{"compound": "amorphous indium gallium zinc oxide with an atomic ratio of In:Ga:Zn = 5:1:6", "system": "Zn atom (bonded to 4 O; 3.84 Å from the defect) at an O vacancy holding two H (charge 0; as two H on metals; the missing O was bonded to 2 In and 1 Ga; nearest metals Ga at 1.8 Å, In at 2.1 Å, Zn at 3.0 Å, In at 3.2 Å and Zn at 3.4 Å)", "method": "r2SCAN", "remark": "not checked against measurements; a learned potential made the glass; includes a lasting rearrangement of the glass; with the core hole its sign may differ", "ΔE_B(Zn 1s, initial state) with respect to the pristine-film Zn average [eV]": -0.23, "Zn 1s binding energy shift in the initial-state approximation, relative to the same atom without the defect [eV]": -0.08}
{"compound": "CCHCHCHO(a) → CCHCCHO(a) + H(a) on the Mo(321) facet", "method": "r2SCAN+rVV10//rev-vdW-DF2", "remark": "not checked against measurements", "energy of reaction with all species adsorbed separately [eV]": -0.45}
{"compound": "clean monoclinic ZrO2(-111)", "system": "ordered monolayer of the alcohol C12H26O (R-OH → RO* + H*, R = dodecyl, H* on a surface anion), 2.25 molecules per square nanometre, with 1 in the computational cell", "method": "r2SCAN+rVV10 on rev-vdW-DF2 geometries", "remark": "this kind of calculation missed its lab check; such changes were mostly too negative", "coating-induced work function change Δφ from the vacuum level shift under flat-band conditions [eV]": -0.50}
{"compound": "WOCl4···CH3 pre-reaction complex for gas-phase abstraction leading to WOCl3 + CH3Cl", "system": "multiplicity = 2", "method": "PBE0-D3(BJ)//ωB97X-D3(BJ)", "remark": "not checked against measurements; strong spin-orbit coupling is left out", "relative enthalpy ΔH at 298 K (isolated reactants taken as zero) [kJ mol⁻¹]": -22.0}
{"compound": "pair of neutral Sc and Kr atoms in vacuum", "system": "lowest-energy state found, μ > 0 for Kr(δ+) polarity", "method": "scalar-relativistic r2SCAN", "dipole moment with the atoms 3.25 Å apart [D]": 1.65, "dipole moment with the atoms 3.5 Å apart [D]": 1.19}
{"compound": "gaseous Ni(MeCp)⁺", "system": "triplet, cation of: (methylcyclopentadienyl)nickel", "method": "ωB97X-D3(BJ)", "remark": "a ground state's spin is unsure", "minimum center–ligand bond length r(Ni–C) [Å]": 2.134, "longest Ni–C distance from the central atom to a ligand [Å]": 2.165}
{"compound": "hexagonal La2O3", "system": "interstitial H atom, charge 0, spin 1/2, about D3d symmetry, nucleus: H with 6 O at 2.47 Å and 6 La at 2.74 to 2.75 Å, part of the defect and with the most spin", "method": "r2SCAN on HSE06 geometries", "remark": "this charge is never the stable one", "isotropic hyperfine constant a of the ¹H nucleus [MHz]": 1136, "electron–nuclear dipolar coupling A_dip of ¹H (A∥ = A_iso + 2A_dip) [MHz]": 2.43, "∫(ρ↑ − ρ↓) dV over the atom's Voronoi cell [electrons]": 0.618}
{"compound": "gas-phase reaction Si(OiPr)4 + H2S → Si(OiPr)3(SH) + iPrOH", "method": "PBE0-D3(BJ)", "imaginary frequency of the transition state (absolute value) [cm^-1]": 106, "S-H distance of the breaking bond at the TS [Å]": 1.908, "Si-O distance of the breaking bond at the TS [Å]": 1.796, "transition-state O-H bond length (bond being formed) [Å]": 1.026, "transition-state Si-S bond length (bond being formed) [Å]": 2.631}
{"compound": "wurtzite GaN", "system": "substitutional Fe on the Ga site, charge -1, spin 2, about Cs symmetry, nucleus: N with 3 Ga at 1.90 to 1.91 Å and 1 Fe at 2.06 Å, 2.06 Å from the atom with the most spin", "method": "HSE06", "isotropic hyperfine parameter A_iso of ¹⁴N [MHz]": 2.85, "b(¹⁴N) in A∥ = a + 2b [MHz]": 0.54, "¹⁴N NQCC [MHz]": -1.32, "EFG asymmetry parameter η": 0.14, "∫(ρ↑ − ρ↓) dV over the atom's Voronoi cell [electrons]": 0.054, "integrated s spin density inside the atomic PAW sphere [electrons]": 0.004}
{"compound": "rhombohedral Zr3Pd4", "space_group": "R-3", "system": "r²SCAN geometry", "method": "r2SCAN + Boltzmann transport with a constant mean free path", "remark": "this method missed its lab check; a component's sign depends on the scattering that is assumed", "ordinary Hall effect (OHE) coefficient in a weak a-axis magnetic field at 295 K (negative for electrons) [×10⁻¹⁰ m³/C]": 4.72, "ordinary Hall coefficient R_0 in the low-field limit (T = 295 K, H ∥ c, negative for electrons) [×10⁻¹⁰ m³/C]": 3.10, "direction-averaged initial slope dρ_H/dB of the ordinary Hall resistivity at 295 K (negative if electron-like) [×10⁻¹⁰ m³/C]": 4.18}
{"compound": "single Cr atom on freestanding pristine monolayer 1T-ZrS2", "method": "RPBE on r2SCAN+rVV10 geometries", "remark": "the same calculation in r2SCAN+rVV10 missed its lab check", "binding strength at the deepest site, measured from the isolated atom (positive if bound) [eV]": 2.47}
{"compound": "NCCN(a) → CCN(a) + N(a) on the Rh(211) facet", "method": "harmonic transition-state theory on rev-vdW-DF2", "remark": "this method missed its lab check on barriers", "log10 k_fwd (s⁻¹) at 200 °C": 3.3, "log10 k_fwd (s⁻¹) at 300 °C": 5.2, "log10 k_fwd (s⁻¹) at 400 °C": 6.5, "log10 of the backward rate constant in site⁻¹ s⁻¹ at 300 °C and unit coverages": -1.8}
{"compound": "LaMgSi2", "space_group": "I41/amd", "system": "r2SCAN structure", "method": "HSE06", "average carrier speed at the Fermi level [×10⁵ m/s]": 7.41}
{"compound": "gas-phase reaction ReO3(OiPr) → ReO3 + OiPr", "method": "ωB97M-V//PBE0-D3(BJ)", "remark": "not checked against measurements", "ΔH_diss(298 K) of the bond [kJ mol⁻¹]": 402.1, "reaction Gibbs free energy at 298 K and 1 bar [kJ mol⁻¹]": 348, "reaction Gibbs free energy at 500 K and 1 bar [kJ mol⁻¹]": 309, "reaction Gibbs free energy at 700 K and 1 bar [kJ mol⁻¹]": 270}
{"compound": "H interstitial in amorphous In-Ga-Zn-O (In:Ga:Zn = 4:2:3)", "system": "average for O sites with 2 In, 1 Ga and 1 Zn nearest neighbors", "method": "r2SCAN", "remark": "a learned potential made the glass; not checked against measurements", "relative energy with respect to the average oxygen site, charge +1 [eV]": 0.18}
{"compound": "splitting of the Si–Cl bond in SiH(SiH3)2–Cl (a cluster mimicking Si after halogen-based etching) by molecular water under aqueous conditions", "system": "neat H₂O, associative path, 3 added explicit H₂O", "method": "r2SCAN-D4/SMD//B3LYP-D4", "remark": "this method missed its lab check; the change with temperature is unreliable; rough, as its top isn't a saddle", "log10 of the Eyring rate constant per bond (s⁻¹) in pure water at 80 °C": 7.3, "log10 of the Eyring rate constant per bond (s⁻¹) in pure water at 160 °C": 7.1}